First-principles data

compound, space group, functional, shear elastic modulus [GPa], E [GPa], Poisson's ratio, D_calc [g/cm³], bulk modulus (K) [GPa], universal anisotropy
Sr3SnSe4, Pmm2, r2SCAN+rVV10, 26.5, 66.4, 0.25, 4.85, 44.5, 1.1
MgFeAl4, Pmma, r²SCAN, 48.4, 121, 0.25, 3.25, 76.1, 3.7
CaSF, Cmce, r²SCAN, 36.5, 93.4, 0.28, 2.93, 70.2, 0.54
Ti3Rh4Au, R-3m, r²SCAN, 28.4, 81.6, 0.43, 10.5, 208, 30
Y6Mg23Ga, Fm-3m, r²SCAN, 26.0, 65.1, 0.25, 2.63, 43.7, 1.1
C10H6CuN4NiS4, P4_2/mmc, r2SCAN+rVV10, 7.7, 21.2, 0.37, 1.94, 24.2, 12
Pd6Au5Zn, Cmmm, r²SCAN, 36.4, 102, 0.40, 14.7, 163, 11
Ni7Cu, Fm-3m, r²SCAN, 95.3, 249, 0.31, 9.29, 213, 1.2